DFT results

- AgCuHgSiS4 [I-4]: r²SCAN+rVV10 mean atomic volume 20.4 Å^3/atom
- Sb3Zr5 [P63/mcm, #193]: r2SCAN E_form -0.77 eV per atom
- Rb3Sn4 [I-43m], (110) surface: r2SCAN (remark: perhaps lowered by a distortion) surface energy σ 0.02 J m-2
- AsSe2SiZr2 [P-4m2, #115]: r²SCAN+rVV10 crystallographic density Dx 6.47 g/cc, energy above the convex hull of competing phases 38 meV atom⁻¹, atomisation energy per atom 5.43 eV per atom, Fermi-level density of states 0.32 per eV per atom
- Ni2Tb2Zn(011) surface [Immm, #71], non-spin-polarized: r2SCAN surface energy σ 1.29 J m-2
- L10 PtZn(001) surface [P4/mmm, #123]: r²SCAN+rVV10 work function Φ 4.21 eV
- tetragonal BiOBr [P4/nmm], (001) surface: r²SCAN+rVV10 electron affinity (semilocal DFT) 4.72 eV, ionisation potential from a semi-local functional 7.22 eV [experiment: BiOBr (P4/nmm): ionisation energy 5.94 eV (as-prepared powder, UPS)]
- InMo16Ni31 [Fmm2, #42], non-spin-polarized: r2SCAN crystallographic density Dx 9.82 g/cc, atomisation energy per atom 4.94 eV per atom, Fermi-level density of states 0.679 per eV per atom
- Ruddlesden–Popper O7Ru2Sr3 [I4/mmm, #139]: r2SCAN crystallographic density Dx 6.08 g/cc, energy above the convex hull of competing phases 6 meV atom⁻¹, atomisation energy per atom 5.38 eV per atom, Fermi-level density of states 0.18 per eV per atom
- CdGe2P4Zn [I-4, #82]: the study of doping limits (r²SCAN, against HSE06's band edges) CBM energy minus n-type Fermi-level pinning energy 0.249 eV, p-type dopability limit above the valence band edge 0.13 eV
- C4MoZr3 [Pm-3m, #221]: r2SCAN computed E_gap 0.00 eV
- AlCa7O48Ru16(001) surface [Cm, #8]: r2SCAN (remark: may be polar) surface energy σ 0.75 J m-2
- P2Pr3 [R-3m, #166]: r²SCAN+D4 E_form -1.39 eV per atom
- CaNi2Zn3 [P6/mmm, #191]: r²SCAN+rVV10 elongation of the Wulff shape 1.09, flatness of the Wulff construction 1, largest {hkl} Wulff area fraction 31 %, average surface energy γ_avg of the Wulff particle 1.55 J m-2, nanoparticle formation energy (size 5 nm) -0.119 eV per atom, Wadell sphericity of the Wulff polyhedron 0.97
- CHf3Zn3(110) surface [Fd-3m, #227]: r2SCAN surface energy σ 2.19 J m-2
- Ba5Rh2(100) surface [C2/c, #15]: RPBE H adsorption energy (RPBE) -0.36 eV, DFT-RPBE CH3 adsorption energy 0.54 eV, RPBE ΔΔE_ads (H − CH3) -0.90 eV
- LaB3O6 [C2/c]: r2SCAN crystallographic density Dx 4.20 g/cc, energy above the convex hull of competing phases 7 meV atom⁻¹, atomisation energy per atom 6.93 eV per atom [experiment: density 4.2 g/cm³ (single crystal, X-ray density, X-ray diffraction)]
- Na2Se3Sn [P21/c, #14]: PBEsol K0 14 GPa
- double perovskite BiCl6Cs2Cu(111) surface: r²SCAN+rVV10 ionization potential (IP) 4.56 eV
- Mn3Ni2O8 [Pmn21, #31]: r²SCAN+U+rVV10 shear modulus G 74 GPa, E 196 GPa
- InKTe2(100) surface [I4/mcm, #140], atoms: as cut: HSE06, as a correction to r²SCAN+rVV10 E_vac − E_VBM (HSE06) 5.68 eV, electron affinity (EA) from the HSE06 hybrid functional 3.96 eV
- Bi3S6Sb [P21/m, #11]: HSE06 mean atomic volume 27.1 Å^3/atom
- Ga6Mn2Zr3(011) surface [Pmmn, #59]: RPBE N adsorption energy (RPBE) -1.14 eV
- Li4Ni3O16Sn5 [P1, #1]: r²SCAN+U (remark: the magnetic order is undecided) magnetic moment per atom 0.14 μB per atom
- C4Ga3Hf2 [P63/mmc, #194]: LDA magnetic moment per atom 0.00 μB per atom
- Cs2Mo3As3 [P-6m2]: r2SCAN crystallographic density Dx 5.68 g/cc, energy above the convex hull of competing phases -28 meV atom⁻¹, atomisation energy per atom 3.80 eV per atom, Fermi-level density of states 0.37 per eV per atom
- Ba2CaO6Te [Fm-3m, #225]: HSE06 magnetic moment per atom 0.00 μB per atom
- AgHg2BS4 [Pmn21], Cu on Hg's site: r²SCAN, against HSE06's band edges donor depth below Ec 1.37 eV, acceptor level above the VBM 0.67 eV, energy separation between the deepest defect level and the nearest band edge 0.67 eV
- Al4C4Zr [P-3m1, #164], interstitial H atom: r2SCAN E_bind (single H interstitial) -0.03 eV, change in cell volume induced by one extra hydrogen atom 1.6 Å^3, Δμ_tot of the cell upon incorporation of a single H atom 0.00 μB
- BaHfN2 [P4/nmm]: r2SCAN (remark: no self-trapped carrier was found) self-trapping energy of the hole polaron 0.00 eV
- Ca5Pt2 [C2/c, #15]: r2SCAN crystallographic density Dx 4.84 g/cc, energy above the convex hull of competing phases -5 meV atom⁻¹, atomisation energy per atom 3.85 eV per atom, Fermi-level density of states 0.53 per eV per atom
- GdHg3 [P63/mmc], (30-31) surface: r2SCAN work function Φ 3.82 eV